r2SCAN gives La$_2$FeCoSi$_2$ in P$\bar{4}$m2 a Drude plasma frequency of 2.33 eV, a square root of the mean-square Fermi velocity of 3.12 ×10⁵ m/s, a bulk resistivity × electron mean free path of 31.0 ×10⁻¹⁶ Ω m², a minimum plasma energy ħω_p of 2.26 eV, a largest principal value of ω$_p$ of 2.37 eV and a ρ$_{0λ}$ along the best axis of 30.2 ×10⁻¹⁶ Ω m².

r2SCAN predicts that BaAg$_4$Zn$_2$ in I4/mmm has a Drude plasma frequency of 4.44 eV, a square root of the mean-square Fermi velocity of 7.19 ×10⁵ m/s, a bulk resistivity × electron mean free path of 19.8 ×10⁻¹⁶ Ω m², a minimum plasma energy ħω_p of 4.31 eV, a largest principal value of ω$_p$ of 4.69 eV and a ρ$_{0λ}$ along the best axis of 18.2 ×10⁻¹⁶ Ω m².

r2SCAN predicts that Ni$_3$Pt$_4$Zn in I4/mmm has a Drude plasma frequency of 5.18 eV, a square root of the mean-square Fermi velocity of 4.32 ×10⁵ m/s, a bulk resistivity × electron mean free path of 9.80 ×10⁻¹⁶ Ω m², a minimum plasma energy ħω_p of 4.64 eV, a largest principal value of ω$_p$ of 5.43 eV and a ρ$_{0λ}$ along the best axis of 8.83 ×10⁻¹⁶ Ω m².

r2SCAN predicts that Co2SbAs in Pmmn has a Drude plasma frequency of 3.32 eV, a square root of the mean-square Fermi velocity of 3.56 ×10⁵ m/s, a bulk resistivity × electron mean free path of 17.1 ×10⁻¹⁶ Ω m², a minimum plasma energy ħω_p of 3.22 eV, a largest principal value of ω$_p$ of 3.48 eV and a ρ$_{0λ}$ along the best axis of 16.3 ×10⁻¹⁶ Ω m².

r2SCAN predicts that Ni8Pt6Al in P-1 has a Drude plasma frequency of 4.25 eV, a square root of the mean-square Fermi velocity of 3.07 ×10⁵ m/s, a bulk resistivity × electron mean free path of 11.4 ×10⁻¹⁶ Ω m², a minimum plasma energy ħω_p of 4.17 eV, a largest principal value of ω$_p$ of 4.35 eV and a ρ$_{0λ}$ along the best axis of 10.6 ×10⁻¹⁶ Ω m².

r2SCAN gives La2ZrPt3Ge4 in P-4m2 a Drude plasma frequency of 3.05 eV, a square root of the mean-square Fermi velocity of 4.19 ×10⁵ m/s, a bulk resistivity × electron mean free path of 26.6 ×10⁻¹⁶ Ω m², a minimum plasma energy ħω_p of 1.05 eV, a largest principal value of ω$_p$ of 3.67 eV and a ρ$_{0λ}$ along the best axis of 19.1 ×10⁻¹⁶ Ω m².

r2SCAN gives MgPd$_4$GaAl$_2$ in R$\bar{3}$m a Drude plasma frequency of 6.92 eV, a square root of the mean-square Fermi velocity of 9.31 ×10⁵ m/s, a bulk resistivity × electron mean free path of 10.1 ×10⁻¹⁶ Ω m², a minimum plasma energy ħω_p of 5.92 eV, a largest principal value of ω$_p$ of 7.37 eV and a ρ$_{0λ}$ along the best axis of 9.06 ×10⁻¹⁶ Ω m².

r²SCAN+U gives Ca$_2$NiIO$_6$ in P2$_1$/c a Drude plasma frequency of 0.90 eV, a square root of the mean-square Fermi velocity of 2.17 ×10⁵ m/s, a bulk resistivity × electron mean free path of 143 ×10⁻¹⁶ Ω m², a minimum plasma energy ħω_p of 0.82 eV, a largest principal value of ω$_p$ of 1.00 eV and a ρ$_{0λ}$ along the best axis of 121 ×10⁻¹⁶ Ω m².

r2SCAN predicts that LuNbB$_4$ in P6/mmm has a Drude plasma frequency of 4.53 eV, a square root of the mean-square Fermi velocity of 7.22 ×10⁵ m/s, a bulk resistivity × electron mean free path of 18.4 ×10⁻¹⁶ Ω m², a minimum plasma energy ħω_p of 3.55 eV, a largest principal value of ω$_p$ of 4.95 eV and a ρ$_{0λ}$ along the best axis of 15.2 ×10⁻¹⁶ Ω m².

r2SCAN gives ZrNb$_2$Ru$_5$B$_2$ in Cmmm a Drude plasma frequency of 2.55 eV, a square root of the mean-square Fermi velocity of 3.75 ×10⁵ m/s, a bulk resistivity × electron mean free path of 30.5 ×10⁻¹⁶ Ω m², a minimum plasma energy ħω_p of 1.76 eV, a largest principal value of ω$_p$ of 3.42 eV and a ρ$_{0λ}$ along the best axis of 18.4 ×10⁻¹⁶ Ω m².

r²SCAN+rVV10 predicts that Ba$_3$Nb$_2$O$_7$ in Cmmm has a Drude plasma frequency of 3.29 eV, a square root of the mean-square Fermi velocity of 5.17 ×10⁵ m/s, a bulk resistivity × electron mean free path of 24.4 ×10⁻¹⁶ Ω m², a minimum plasma energy ħω_p of 0.39 eV, a largest principal value of ω$_p$ of 4.07 eV and a ρ$_{0λ}$ along the best axis of 16.2 ×10⁻¹⁶ Ω m².

r²SCAN+U predicts that Am$_2$TaVO$_6$ in P2$_1$/c has a Drude plasma frequency of 0.57 eV, a square root of the mean-square Fermi velocity of 0.44 ×10⁵ m/s, a bulk resistivity × electron mean free path of 70.0 ×10⁻¹⁶ Ω m², a minimum plasma energy ħω_p of 0.53 eV, a largest principal value of ω$_p$ of 0.65 eV and a ρ$_{0λ}$ along the best axis of 57.0 ×10⁻¹⁶ Ω m².

r2SCAN predicts that CaRuRhB$_2$ in I$\bar{4}$m2 has a Drude plasma frequency of 4.11 eV, a square root of the mean-square Fermi velocity of 5.46 ×10⁵ m/s, a bulk resistivity × electron mean free path of 16.3 ×10⁻¹⁶ Ω m², a minimum plasma energy ħω_p of 2.79 eV, a largest principal value of ω$_p$ of 4.63 eV and a ρ$_{0λ}$ along the best axis of 12.7 ×10⁻¹⁶ Ω m².

r2SCAN predicts that SrAu2ZnGa2 in P-3m1 has a Drude plasma frequency of 5.87 eV, a square root of the mean-square Fermi velocity of 9.40 ×10⁵ m/s, a bulk resistivity × electron mean free path of 14.3 ×10⁻¹⁶ Ω m², a minimum plasma energy ħω_p of 2.09 eV, a largest principal value of ω$_p$ of 7.03 eV and a ρ$_{0λ}$ along the best axis of 10.2 ×10⁻¹⁶ Ω m².

r2SCAN gives Ca2PdZn2P3 in P63/mmc a Drude plasma frequency of 3.13 eV, a square root of the mean-square Fermi velocity of 6.24 ×10⁵ m/s, a bulk resistivity × electron mean free path of 39.5 ×10⁻¹⁶ Ω m², a minimum plasma energy ħω_p of 0.37 eV, a largest principal value of ω$_p$ of 3.82 eV and a ρ$_{0λ}$ along the best axis of 26.5 ×10⁻¹⁶ Ω m².

r2SCAN predicts that Ba$_2$MgIr$_4$Ge$_4$ in Cmcm has a Drude plasma frequency of 2.21 eV, a square root of the mean-square Fermi velocity of 3.15 ×10⁵ m/s, a bulk resistivity × electron mean free path of 34.3 ×10⁻¹⁶ Ω m², a minimum plasma energy ħω_p of 0.86 eV, a largest principal value of ω$_p$ of 2.73 eV and a ρ$_{0λ}$ along the best axis of 23.8 ×10⁻¹⁶ Ω m².